Simulation summary

DFT-PBEsol run on Ru3RhCo3 in R3m, (11-20) surface, 3.9 Å film finished: mean distance to the nearest neighbour = 2.384 Å, distance between the film's outermost nuclei = 2.523 Å, shortest distance between two atoms = 2.211 Å